1. Ba4Zn (space group #139): r²SCAN+rVV10 equilibrium crystal shape (ECS) elongation 1, Wulff shape flatness 1.14, largest {hkl} Wulff area fraction 36 %, area-weighted mean surface energy from the Wulff construction 0.41 J/m², 5 nm particle formation energy 0.091 eV per atom, Wulff shape sphericity Ψ 0.93
2. AsLaTe (space group #62): r²SCAN+rVV10 equilibrium crystal shape (ECS) elongation 1.09, Wulff shape flatness 1.071, largest {hkl} Wulff area fraction 24 %, area-weighted mean surface energy from the Wulff construction 0.85 J/m², 5 nm particle formation energy -1.334 eV per atom, Wulff shape sphericity Ψ 0.96
3. Fe3Ir8 (space group #12): r2SCAN equilibrium crystal shape (ECS) elongation 1.019, Wulff shape flatness 1.01, area-weighted mean surface energy from the Wulff construction 2.44 J/m², 5 nm particle formation energy 0.181 eV per atom, Wulff shape sphericity Ψ 0.91
4. CoGa4 (space group #166): r²SCAN+rVV10 (remark: with most of the surface rearranged) equilibrium crystal shape (ECS) elongation 1, Wulff shape flatness 1.001, largest {hkl} Wulff area fraction 28 %, area-weighted mean surface energy from the Wulff construction 1.19 J/m², 5 nm particle formation energy 0.080 eV per atom, Wulff shape sphericity Ψ 0.97
5. MgNa2S4Sn (space group #82): r²SCAN+rVV10 equilibrium crystal shape (ECS) elongation 1, Wulff shape flatness 1.04, area fraction of {001} facets in the Wulff shape 3 %
6. La2Mg5Ag3 (space group Cmc21): r²SCAN+rVV10 equilibrium crystal shape (ECS) elongation 1.03, Wulff shape flatness 1.03, largest {hkl} Wulff area fraction 24 %, area-weighted mean surface energy from the Wulff construction 1.006 J/m², 5 nm particle formation energy 0.009 eV per atom, Wulff shape sphericity Ψ 0.97
7. In3Ni2Sr3 (space group #12): r2SCAN equilibrium crystal shape (ECS) elongation 1.17, Wulff shape flatness 1.22, largest {hkl} Wulff area fraction 28 %, area-weighted mean surface energy from the Wulff construction 0.71 J/m², 5 nm particle formation energy -0.224 eV per atom, Wulff shape sphericity Ψ 0.91
8. Zn2Mn2Nb2O9 (space group P-3c1): r2SCAN equilibrium crystal shape (ECS) elongation 1.06, Wulff shape flatness 1, largest {hkl} Wulff area fraction 39 %, area-weighted mean surface energy from the Wulff construction 0.97 J/m², 5 nm particle formation energy -2.243 eV per atom, Wulff shape sphericity Ψ 0.94
9. BEr4Te3 (space group #65): r²SCAN+rVV10 equilibrium crystal shape (ECS) elongation 1.03, Wulff shape flatness 1.026, largest {hkl} Wulff area fraction 66 %, area-weighted mean surface energy from the Wulff construction 0.73 J/m², 5 nm particle formation energy -1.108 eV per atom, Wulff shape sphericity Ψ 0.82
10. CoLa3Sn7 (space group #38): r²SCAN+rVV10 equilibrium crystal shape (ECS) elongation 1.03, Wulff shape flatness 1.058, largest {hkl} Wulff area fraction 27 %, area-weighted mean surface energy from the Wulff construction 0.99 J/m², 5 nm particle formation energy -0.435 eV per atom, Wulff shape sphericity Ψ 0.95
11. O5Ru2 (space group #15): r2SCAN equilibrium crystal shape (ECS) elongation 1.03, Wulff shape flatness 1.027, largest {hkl} Wulff area fraction 22 %, area-weighted mean surface energy from the Wulff construction 1.13 J/m², 5 nm particle formation energy -0.936 eV per atom, Wulff shape sphericity Ψ 0.95
12. Ge2LaTa2 (space group #139): r2SCAN equilibrium crystal shape (ECS) elongation 1, Wulff shape flatness 1.27, area-weighted mean surface energy from the Wulff construction 1.69 J/m², 5 nm particle formation energy -0.316 eV per atom, Wulff shape sphericity Ψ 0.94